DFT results

formula; system; theory; remark; result
Mo(110) surface with a 1/2 ML (2×1) oxygen overlayer in threefold sites; "O atom (in C8H8O2Ru; bonded to C, and to 2 Mo of the surface) of reacted tricarbonyl(1,3-cyclohexadiene)ruthenium (split into C8H8O2Ru (on Mo and O) and CO (on Mo)), areal coverage of 0.89 per square nanometer"; RPBE ΔSCF on r2SCAN+rVV10 geometries; "its lab check passed, but had no case like this; other products may be lower"; core-level O 1s binding energy (from the Fermi level, calibrated to one measured line) 531.70 eV
Al2O3(0001) (α phase, clean surface); "surface O atom (bonded to 3 Al, and to Al of the adsorbate; 0.1 Å below the adsorbate-free surface's top heavy atom; one of 3 alike) beside intact adsorbed AlCl3, areal coverage of 0.73 per square nanometer"; PBEsol ΔSCF on r2SCAN+rVV10 geometries; its lab check passed, but had no case like this; "core-level O 1s binding energy (from the vacuum level of the adsorbate-free surface, calibrated to one measured line) 536.61 eV; core-level O 1s binding-energy shift (relative to the substrate's own line) 1.15 eV"
hydroxylated monoclinic HfO2(001), with 7.6 bridging OH per nm²; "surface O atom (bonded to 4 Hf; 2.8 Å below the surface's top heavy atom; one of 8 alike)"; HSE06 ΔSCF on r2SCAN+rVV10 geometries; its lab check passed, but had no case like this; "core-level O 1s binding energy (from the vacuum level, calibrated to one measured line) 535.72 eV; core-level O 1s binding-energy shift (relative to the substrate's own line) 0.41 eV"
(101) surface of α-cristobalite SiO2 with a single-silanol density of 4.9 nm⁻²; "O atom (in a molecule with no bond to the surface; bonded to C; accepting 2 H bonds from O) of intact adsorbed HCOOH, areal coverage of 0.61 per square nanometer"; PBEsol ΔSCF on r2SCAN+rVV10 geometries; its lab check passed, but had no case like this; "core-level O 1s binding energy (from the vacuum level of the adsorbate-free surface, calibrated to one measured line) 538.78 eV; core-level O 1s binding-energy shift (relative to the substrate's own line) 0.83 eV"
bare RuAl(110); "O atom (in CO; bonded to C) of reacted Mo(CO)6 (split into C5MoO5 (on Al and Ru) and CO (on Al and Ru)), coverage 1.00 per nm²"; r2SCAN ΔSCF on r2SCAN+rVV10 geometries; "its lab check passed, but had no case like this; other products may be lower"; core-level O 1s binding energy (from the Fermi level, calibrated to one measured line) 530.74 eV
Ru(0001) (clean surface); O atom (bonded to H and C) of intact adsorbed HCOOH, areal coverage of 0.99 per square nanometer; RPBE ΔSCF on r2SCAN+rVV10 geometries; at best metastable, as a reacted form is lower; core-level O 1s binding energy (from the Fermi level, calibrated to one measured line) 533.16 eV
0.25 ML O(fcc)/Ir(111)-(2×2); "surface O atom (bonded to Ir, and to C of the adsorbate; 0.9 Å above the adsorbate-free surface's top heavy atom) beside intact adsorbed CF, areal coverage of 0.98 per square nanometer"; RPBE ΔSCF on r2SCAN+rVV10 geometries; "its lab check passed, but had no case like this; at best metastable, as a reacted form is lower; a bond of the surface opens"; core-level O 1s binding energy (from the Fermi level, calibrated to one measured line) 531.04 eV
clean amorphous InGaZnO4 surface; "surface O atom (bonded to Zn, In and Ga; 2.3 Å below the adsorbate-free surface's top heavy atom) beside intact adsorbed SiMe3(NHSiMe3), areal coverage of 0.86 per square nanometer"; PBEsol ΔSCF on r2SCAN+rVV10 geometries; "its lab check passed, but had no case like this; one small patch, and a learned potential made the glass; a bond of the surface opens"; "core-level O 1s binding energy (from the vacuum level of the adsorbate-free surface, calibrated to one measured line) 536.35 eV; core-level O 1s binding-energy shift (relative to the substrate's own line) 0.26 eV"